Computed values

AM05 run on Ga6PSb5 [P3m1, No. 156], neutral missing Ga atom (VGa) (site 4 of 6), 36-atom cell finished: calculated highest occupied to lowest unoccupied eigenvalue gap = 0.000 eV
v2-sregTM run on HgBi2 [P-3m1], (11-20) surface, 9.0 Å film finished: ionization potential (IP) = 4.3 eV
DFT-HSE06 run on Nb3B2 [P4/mbm, No. 127], Au-on-Nb substitution (AuNb) (6-fold site), 1 in 18 finished: density of states within about 0.4 eV of the Fermi energy = 0.280 states/eV per atom
PET-OMAD-S (machine-learned potential) run on Sc6P2Te3S [P-1, No. 2], N-on-P substitution (NP), 1 in 6 finished: substitution energy = 0.4 eV
GAM run on In6Ga4As3P3Sb4 [C222, No. 21] finished: heat of formation = -0.1 eV/atom
HISS run on YSc4 [I4/mmm, No. 139], (110) surface, 4.7 Å film finished: density of states within about 0.2 eV of the Fermi energy = 1.101 states/eV per atom
DFT-PBEsol run on Ta4CoAl [P4/mcc], (110) surface, 8.8 Å film finished: calculated E_gap = 0.0 eV
DFT (LDA) run on Pd3NiSe8 [C2/m, No. 12] finished: density of states within about 0.4 eV of the Fermi energy = 0.437 states/eV per atom
DFT-r2SCAN run on La3Pt2NiIn3 [P-62m, No. 189] finished: heat of formation = -0.9 eV/atom
RS-DDH run on LiNbO2 [P63/mmc], Ni substituting for Nb, 1 in 8 (remark: doubtful: the moment doesn't fit the electron count, so bands are partly filled on this k-mesh) finished: total magnetic moment per cell = 1.5 μB, maximum site-projected spin moment = 1.049 μB
r2SCAN+SOC run on CuAuSn [I4/mmm, No. 139], (100) surface, 8.2 Å film (remark: doubtful: the k-mesh, or the interpolation on it, may be too coarse) finished: E_vac − E_F = 4.5 eV
DFT-r2SCAN run on VPdAu [I4mm, No. 107], (110) surface, 13.6 Å film finished: surface formation energy = 1.3 J m⁻²
DFT-HSE06 run on MoO2, (111) film, about 8 Å thick, with Se for the outermost O (remark: doubtful: the run may have ended in a false, metastable or unconverged electronic or spin state) finished: net magnetic moment μ = 0.2 μ_B/atom
DFT-HSE06 run on Ta3Mo5 [I4mm, No. 107], (100) surface, 4.5 Å film finished: E_vac − E_F = 4.6 eV
DFT-PBEsol run on Sr3SSe2 [P-3m1, No. 164], (11-20) surface, 8.7 Å film finished: ionization potential (IP) = 4.2 eV
HSE06+D3(BJ) run on ordered GaTe0.25S0.75 [P3m1, No. 156], neutral antisite Te on the Ga sublattice (TeGa) (site 4 of 4), 32-atom cell (remark: doubtful) finished: calculated largest E_g near the Fermi energy = 0.207 eV